Simulation summary

We ran DFT-HSE06 on the complex formed by substitutional S and O in an interstitial position in c-Si (in its lowest form at each charge) and found that its algebraically smallest eigenvalue of Pij, the elastic dipole tensor, in the 0 charge state (positive if the crystal expands) is -7.6 eV, its median of the three elastic dipole tensor eigenvalues for the defect with charge 0 (positive when the crystal tends to expand) is 1.9 eV and its largest eigenvalue of the defect force-dipole tensor at charge 0 (positive when the defect expands the lattice) is 12.9 eV.

When Al on Si's site next to F on O's site in Si2N2O [Cmc21] (in its lowest form at each charge) is calculated with DFT-HSE06 (remark: the pair may not be bound; not checked against measurements), the min eig(Pij), elastic dipole tensor, q = -2, EF − E_VBM = 0 (positive for expansion) is 0.4 eV, the intermediate principal value of the force dipole tensor (elastic dipole, positive for dilation of the crystal) in the -2 charge state, EF at the valence band top is 9.1 eV and the elastic dipole tensor, max. principal value (q = -2, EF at VBM, > 0 for expansion) is 10.3 eV.